Calculated properties

DFT-PBEsol run on Ru diffusion in Mo (bulk) (remark: the same calculation in r2SCAN missed its lab check) finished: relative energy of substitutional Ru, referenced to the most stable Ru state there = 0.00 eV, energy of the Ru–vacancy complex on Mo sites above the most stable Ru configuration there = 2.63 eV